Computed values

r2SCAN+rVV10 gives an orthorhombic (Pca2_1) ZrO$_{2}$(001) ferroelectric capacitor with N-terminated TiN(111) electrodes at zero bias (8 cation planes thick, rock-salt TiN strained to fit the film, abrupt single-domain model, polarization counted from cubic fluorite) (remark: the same calculation in HSE06 missed its lab check; an electrode reconstructed) a Φ$_{n}$ (P pointing away from the interface) of 2.39 eV, an electron barrier Φ$_{e}$ at the interface with positive bound polarization charge of 3.98 eV, a p-type Schottky barrier with polarisation pointing away from the interface of 2.06 eV and a Schottky barrier for holes Φ$_{Bp}$ (P toward the contact) of 0.47 eV.
harmonic transition-state theory on optB88-vdW//rev-vdW-DF2 predicts that the surface reaction CH$_{3}$CH$_{2}$OH_ads → CH$_{3}$CH$_{2}$O_ads + H_ads on Ru(0001) with 5.9 × 10¹⁴ cm⁻² of preadsorbed Cl (1.02 nm² cell) (remark: the same calculation in rev-vdW-DF2 missed its lab check on clean surfaces' barriers; any barrier to entering the layer is left out) has a log10 γ (reaction probability per gas-phase collision with the surface, no blocking by the layer, 300 °C) of -1.7.
RPBE//rev-vdW-DF2 gives the reaction Ir(C2H4)2(acac)* → Ir(CH3C(O)CC(CH3)O)(C2H4)2* + H* on Ir(211) precovered with 5.5 H per nm² (1.82 nm² cell, acac: acetylacetonate) a TS energy vs. gas-phase reactant of 1.64 eV and an E$_{TS}$(covered) − E$_{TS}$(clean), both relative to the gas phase of 1.53 eV.
HSE06-D3(BJ)//r2SCAN+rVV10 predicts that the etch step *TiCl + HCl(g) → *TiCl-Cl + H (on 1 O) (HCl splitting its H-Cl bond; once the site has reacted with 1 HCl) on clean TiO$_{2}$(110) (rutile) (1.15 nm² cell) (remark: not checked against measurements; sensitive to the slab's thickness) has an adsorption energy of the reactant in the initial state, negative when bound of -0.70 eV.
HSE06 on r2SCAN geometries predicts that an O atom (bonded to 1 Ga and 3 Zn; 3.12 Å from the defect) at an O vacancy (charge +2; the missing O was bonded to 4 Zn; nearest metals Zn at 2.1 Å, Zn at 2.4 Å, Zn at 2.6 Å, Zn at 3.0 Å and Ga at 3.2 Å) in Ga-Zn-O in the amorphous phase (Ga:Zn at. ratio 1:5) (remark: such values missed their lab check; a learned potential made the glass; includes a lasting rearrangement of the glass) has an electric quadrupole coupling constant C_Q of the O-17 nucleus of -2.35 MHz.
rev-vdW-DF2 gives the band of the Si-N stretch of NH2 bonded to Hf and Si (the lower in wavenumber of 2 such; one mode per cell) at the reacting site after the step N-H* + N-HfCl3* → (N)2HfCl2* + HCl (earlier: HfCl4 binds at N-H and loses Cl as HCl) on β-Si3N4(0001) with 6.0 NH2 and 6.0 NH per nm² (1.5 nm² cell) (remark: not checked against measurements; the product may have lower forms; less sure, as it couples to atoms that were held) an IR intensity per cell with the field normal to the surface of 5.7 km/mol.
ωB97X-D3(BJ) gives the protolysis of Pt(MeCp)Me3 with PH$_{3}$ in the gas phase, yielding Pt(CH$_{3}$)$_{3}$(PH$_{2}$) + MeCpH (MeCpH: 1-methylcyclopentadiene) a first reactant's reacting Pt–C bond length of 2.31 Å, a BO_Mayer(Pt–C) of the reacting bond in reactant 1 of 1.36, a Hirshfeld atomic charge on platinum in reactant 1 of 0.49 e, an internuclear distance of the reacting H–P bond in the second reactant of 1.42 Å and a H–P Mayer bond order in the second reactant (reacting bond) of 0.98.
r2SCAN with semicore states predicts that an O atom (bonded to 3 In and 1 Zn at 2.05 to 2.17 Å) in In-Zn-O in the amorphous phase (In:Zn at. ratio 2:1) (defect-free, quenched sample 3) (remark: such values missed their lab check; a learned potential made the glass) has an electric quadrupole coupling constant C_Q of the O-17 nucleus of 1.71 MHz.
r2SCAN+rVV10 with HSE06 band edges + a hydrogenic model with r2SCAN's band mass gives Br at the P position in ordered InAs$_{0.25}$P$_{0.75}$ [P-43m] (an ordered alloy, in the growth that favours it most, with chemical potentials relative to the elements of -1.27 eV for Br and -0.5 eV for P) (remark: not checked against measurements) a defect formation energy at the valence band maximum (q = +1) of 0.71 eV and a defect formation energy at the valence band maximum (q = 0) of 1.85 eV.
rev-vdW-DF2//r2SCAN+rVV10 gives the etch step F(g) → F (on the site's own Si), with the surface's Si-Si parted (the first reaction of F• near the Si-Ge dimer bond of (*GeF)(*Si)2SiF) on (100)-(2×1) Si$_{0.5}$Ge$_{0.5}$ with one F on each dimer atom (at a site where one Si atom starts bonded to F at 1.59, Si at 2.35, Si at 2.36, Ge at 2.47 Å, 1.22 nm² cell) (remark: not checked against measurements; its electronic state is in doubt; one random arrangement of the alloy) a ΔE from the separated reactants to the product of -3.78 eV.
HSE06 on r2SCAN geometries gives an O atom (bonded to 2 In and 1 Ga; 2.87 Å from the defect) at interstitial H (charge -1; as H on metal; nearest metals Ga at 1.5 Å, Ga at 2.7 Å, Ga at 2.9 Å, In at 3.2 Å and Ga at 3.3 Å) in amorphous In-Ga oxide (In:Ga = 1:5) (remark: such values missed their lab check; a learned potential made the glass; usually not the lowest form at this charge; includes a lasting rearrangement of the glass) an electric quadrupole coupling constant C_Q of the O-17 nucleus of 4.95 MHz.
r²SCAN gives the recoil ejection of S from the surface of monolayer of MoS2, then modified (S replaced by 2 O: 2.9 per nm²) (kick along the outward normal to the S atom, which has 4 S-Mo bonds to the surface and lies 2.17 Å below the highest atom, 1.40 nm² cell at 0 K) an average S-Mo bond length to the surface before the kick of 2.51 Å, a net atomic charge from Bader analysis of the S atom about to be kicked of -0.69 e and an average QTAIM charge of the Mo atoms directly bonded to it before the impulse of 1.42 e.